First-principles data

CeScSi-type GdTiGe, -1% equibiaxial strain in (001) by r2SCAN → D(E) averaged from about 0.2 eV below to about 0.2 eV above E_F 0.360 states/eV per atom, spin polarization near E_F 25.65 %, maximum site-projected spin moment 7.038 μB